Crystal, Symmetry, Case, Method, Remark, Core-level P 2p binding-energy shift (relative to the perfect crystal) [eV]
zinc-blende InP, F-43m, "vacancy of P next to interstitial H, charge 0, atom: P with 4 In at 2.57 to 2.60 Å, 4.0 Å from the defect", PBEsol ΔSCF on r2SCAN geometries, "such values missed their lab check, which had only other elements; one k-point can split like atoms by about 0.3 eV", 0.11
zinc-blende GaP, F-43m, "interstitial P, charge -1, atom: P with 1 P at 2.12 Å and 2 Ga at 2.25 to 2.29 Å, part of the defect", HSE06 ΔSCF on r2SCAN geometries, "such values missed their lab check, which had only other elements", -1.39